Simulation summary

DFT-PBE gives 14H-carborundum (P3m1, #156) ((10-10) plane strained biaxially by +0.5%) an E_strain of 0.839 meV/atom and a mean in-plane stress (negative in compression) of 2.626 GPa.

MACE-MPA-0 (machine-learned potential) predicts that Al5CuCo (Cm, #8) (uniaxial ε_[010] = +2.4%, ε_⊥ = 0) has an E_strain of 4.641 meV/atom and an axial stress under uniaxial loading (tensile positive) of 4.149 GPa.

GFN1-xTB (tight binding) predicts that Ga2In2As3Sb (R3m, #160) (uniaxial ε_[0001] = +1.5%, ε_⊥ = 0) has an E_strain of 1.948 meV/atom and an axial stress under uniaxial loading (tensile positive) of 1.528 GPa.

WC gives Li2AgHF2 (P-3m1) (+3% biaxial strain in the (0001) plane) an E_strain of 5.943 meV/atom and a mean in-plane stress (negative in compression) of 2.944 GPa.

PET-MAD-S 1.6 (machine-learned potential) gives Al3In3N5P (P3m1, #156) ((0001) plane strained biaxially by +1.5%) an E_strain of 5.152 meV/atom and a mean in-plane stress (negative in compression) of 3.676 GPa.

DFT (LDA) gives ScGaAl2N4 (P-42m) (+2.25% shear strain between [001] and [100]) an E_strain of 2.006 meV/atom and a shear stress of 2.523 GPa.

DFT-PBE predicts that diiron trisulfide (R-3c, #167) (-1.5% [0001] uniaxial strain) has an E_strain of 1.216 meV/atom and an axial stress under uniaxial loading (tensile positive) of -2.112 GPa.

DFT-PBE gives W2MoSi6 (C222) (+2.4% biaxial strain in the (100) plane, other dimensions held) an E_strain of 24.91 meV/atom and a mean in-plane stress (negative in compression) of 11.58 GPa.